Compound & Space group & Case & Theory & Mean density of states in a window of roughly ±0.2 eV centred on EF [states/eV per atom] \\
\hline
Ca3Zn2Ge4 & C2/m & - & WC & 0.207 \\
Nb₈Mo (110) & I4/mmm & 13.8 Å thick film & DFT-PBEsol & 1.269 \\
HfPdAs (101̄0) & P6̄2m & 23.0 Å thick film & DFT-PBEsol & 0.624 \\
TaPtS₂Se₂ & Cm & 2D sheet, 4 monolayers & rVV10 & 0.601 \\